Simulation summary

Within LDA, Al5P4As in I-4 (at 1.5 GPa) is found to have a V/N of 20.3 Å^3/atom. boron monosulfide (BS) in Fm-3m was studied in r2SCAN+rVV10, where its V/N equals 10.6 Å^3/atom. Ti2MoAl3 in Cmmm was studied in HSE06, where its V/N equals 15.5 Å^3/atom. BeZn3S4 in I-42m was studied in r2SCAN, where its V/N equals 18.1 Å^3/atom. Within r2SCAN+D3(BJ), InGa3Te3S in P3m1 (at 1.5 GPa) is found to have a V/N of 28.0 Å^3/atom. Rb3NbSeTe3 in R3m (+1.2% biaxial strain in the (0001) plane) was studied in LDA, where its V/N equals 37.8 Å^3/atom. Within rVV10, PN2F5 in Immm is found to have a V/N of 14.7 Å^3/atom. Within r2SCAN, Pb2HfSnO6 in R3 is found to have a V/N of 17.5 Å^3/atom.